crystal & symmetry & case & functional & remark & result \\
\hline
NiI$_3$ & R$\bar{3}$ & sheet, 2 layers & LDA & - & degree of spin polarisation around E$_F$ 74.34 %; largest atomic spin magnetic moment 0.696 μ_B \\
TaCo$_3$ & I4/mmm & Pd replacing Co (site 3 of 3), 1 in 24 & optPBE-vdW & - & degree of spin polarisation around E$_F$ -23.39 %; largest atomic spin magnetic moment 0.735 μ_B \\
anti-ThCr2Si2-type Gd$_2$BiO$_2$(100) surface & - & 5.8 Å film & r2SCAN & doubtful & degree of spin polarisation around E$_F$ 23.91 % \\
Cu2ZnSnO4 & Pmm2 & Mg substituting for Cu (site 1 of 2), 1 in 8 & r2SCAN+D3(BJ) & - & degree of spin polarisation around E$_F$ 6.64 %; net spin magnetization integrated over the cell 2.781 μ_B; largest atomic spin magnetic moment 0.629 μ_B \\
Fe$_2$IrAl$_3$(110) surface & P4/mmm & 4.1 Å film & mBEEF & - & degree of spin polarisation around E$_F$ -37.60 %; largest atomic spin magnetic moment 2.412 μ_B \\
Hf$_3$MnN & Cmcm & neutral Hf monovacancy (site 1 of 2), 30-atom cell & r2SCAN & - & degree of spin polarisation around E$_F$ -18.33 %; net spin magnetization integrated over the cell 15.14 μ_B; largest atomic spin magnetic moment 3.481 μ_B \\
EuHg$_3$ & P6$_3$/mmc & - & PBEsol & not the ground state & degree of spin polarisation around E$_F$ 50.22 %; Voigt–Reuss–Hill shear modulus 12.64 GPa; Hill-averaged Young's modulus 35.02 GPa; elastic stiffness coefficient c$_{11}$ 62.03 GPa; elastic stiffness coefficient c$_{12}$ 47.27 GPa; elastic stiffness coefficient c$_{13}$ 38.65 GPa \\
Ruddlesden-Popper Sr$_3$Fe$_2$O$_7$ & - & H replacing O (site 1 of 3), 1 in 28 & r2SCAN+rVV10 & doubtful & degree of spin polarisation around E$_F$ 31.68 % \\
MgNi2O4 & C2/m & Zn substituting for Ni (site 1 of 3), 1 in 8 & r2SCAN & - & degree of spin polarisation around E$_F$ 93.37 %; net spin magnetization integrated over the cell 6 μ_B; largest atomic spin magnetic moment 0.886 μ_B \\
Co$_2$ZnAl$_3$(110) surface & P4/mmm & 6.1 Å film & PBEsol & doubtful & degree of spin polarisation around E$_F$ -19.40 % \\
MgY$_2$MnB & P4/mmm & - & SCAN+rVV10 & - & degree of spin polarisation around E$_F$ -16.88 %; largest atomic spin magnetic moment 3.528 μ_B \\
inverse Heusler Mn$_2$CoGe & F$\bar{4}$3m & Pb replacing Co, 1 in 8 & PBEsol & doubtful: the cells may be in different spin or electronic states, so their differences needn't come from the stated change & degree of spin polarisation around E$_F$ 34.43 %; net spin magnetization integrated over the cell 23.07 μ_B; largest atomic spin magnetic moment 2.776 μ_B \\
TiCo$_2$Al & - & (100) film, about 9 Å thick (on the ordered crystal's own axes), with Mg for the outermost Al & vdW-DF-C09 & - & degree of spin polarisation around E$_F$ -23.03 %; largest atomic spin magnetic moment 0.985 μ_B \\
KOsOBr$_4$ & - & Na replacing K in a sheet, 1 in 4 & r2SCAN & - & degree of spin polarisation around E$_F$ -8.76 %; largest atomic spin magnetic moment 0.213 μ_B \\
orthorhombic FeNiO₄Sn & Imma & Bi_Fe, 1 out of 4 & r2SCAN+rVV10 & - & degree of spin polarisation around E$_F$ -12.15 %; net spin magnetization integrated over the cell 4.654 μ_B; largest atomic spin magnetic moment 3.377 μ_B \\
Ti$_3$Ru & Fm$\bar{3}$m & Ta replacing Ti (next to 4 Ru and 4 Ti), 1 in 24 & PBEsol & doubtful & degree of spin polarisation around E$_F$ 0.25 % \\
NaCl-type gadolinium phosphide(001) surface & - & 11.3 Å film & r2SCAN & doubtful & degree of spin polarisation around E$_F$ 82.43 % \\
MnRh2Al & Fm-3m & (110) surface, 4.2 Å film & optB86b-vdW & doubtful & degree of spin polarisation around E$_F$ 30.91 % \\
ScHfCo$_2$(110) surface & P4/mmm & 6.6 Å film & r2SCAN & - & degree of spin polarisation around E$_F$ -5.00 %; largest atomic spin magnetic moment 1.372 μ_B \\
Ba2TiTaO6 & Fm-3m & Mo substituting for Ta, 1 in 4 & r2SCAN & doubtful & degree of spin polarisation around E$_F$ 13.52 %; net spin magnetization integrated over the cell 4.298 μ_B \\
MnCo$_2$Si & P4/mmm & neutral Co monovacancy, 32-atom cell & r2SCAN+rVV10 & doubtful: the average over energy may be far from the value at the Fermi level itself, and can even change the other way & degree of spin polarisation around E$_F$ 60.99 % \\
VFe$_4$Al$_3$ & P4/mmm & - & optB86b-vdW & doubtful: the average over energy may be far from the value at the Fermi level itself, and can even change the other way & degree of spin polarisation around E$_F$ -40.54 % \\
cubic perovskite strontium ferrate(IV) & - & P replacing O, 1 in 24 & r2SCAN-L & doubtful & degree of spin polarisation around E$_F$ -44.99 % \\
Fe3PtNi2 & P4/mmm & (110) surface, 5.5 Å film & HSE06 & doubtful & degree of spin polarisation around E$_F$ -47.03 % \\